Simulation summary

Sn<sub>2</sub>TeO<sub>5</sub> in P-42<sub>1</sub>c, tetragonal / LAK (remark: doubtful: it includes the strain energy of another functional's geometry) / formation energy: -1.24 eV per atom